First-principles data

amorphous In-Ga oxide (In:Ga = 3:1), In atom (bonded to 5 O and 1 H; to 6 O without the defect; 2.09 Å from the defect) at interstitial H (charge -1; as H on metal; nearest metals In at 1.7 Å, In at 2.1 Å, In at 2.9 Å, Ga at 3.0 Å and In at 3.6 Å) | LAK on r2SCAN geometries (remark: such values missed their lab check, which had only other elements; a learned potential made the glass; usually not the lowest form at this charge; includes a lasting rearrangement of the glass) | quadrupole coupling C_Q of ¹¹⁵In 190 MHz